Crystal  Symmetry  Functional  Reflectance at 450 nm [%]  Reflectance at 550 nm [%]  Reflectance at 633 nm [%]  Reflectance at 650 nm [%]
CuPtRhFe  F-43m, cubic  r²SCAN  63  67  64  65